When a B-for-Mg substitution in MgO is calculated with HSE, the charge-state transition level (+/0) referenced to the VBM is 5.69 eV, the charge-state transition level (+/0) under the CBM is 0.85 eV, the charge-state transition level (0/-) referenced to the VBM is 6.22 eV and the charge-state transition level (0/-) under the CBM is 0.32 eV.

When an O interstitial in CaH2P2O7 [#15] is calculated with DD-RSH-CAM, the charge-state transition level (2+/+) referenced to the VBM is 1.99 eV, the charge-state transition level (2+/+) under the CBM is 8.70 eV, the charge-state transition level (+/0) referenced to the VBM is 4.47 eV, the charge-state transition level (+/0) under the CBM is 6.22 eV, the charge-state transition level (0/-) referenced to the VBM is 5.05 eV and the charge-state transition level (0/-) under the CBM is 5.64 eV.

We ran r2SCAN with HSE06 band edges on a H interstitial in Cu2CdGeSe3S [#8] (at the chemical potential limit most favorable to the defect) (remark: further charges may be stable) and found that its formation energy in the +1 charge state with the Fermi level at the valence band maximum is 0.97 eV and its formation energy in the -1 charge state with the Fermi level at the valence band maximum is 2.82 eV.

When antisite O on the F sublattice in Rb2Bi2(SeO3)3F2 [#8] (at the chemical potential limit most favorable to the defect) is calculated with r2SCAN with HSE06 band edges (remark: further charges may be stable), the formation energy in the 0 charge state with the Fermi level at the valence band maximum is 1.16 eV and the formation energy in the -1 charge state with the Fermi level at the valence band maximum is 2.20 eV.